{"compound": "Mg at the Σ7 [-111] symmetric tilt boundary with a (321) boundary plane in bcc Mo", "system": "substituting for Mo 1.8 Å from the boundary plane, one solute atom per 0.93 nm²", "method": "r²SCAN", "remark": "this method missed its lab check", "segregation energy relative to a substitutional site in bulk Mo (negative = favorable segregation) [eV]": -0.06}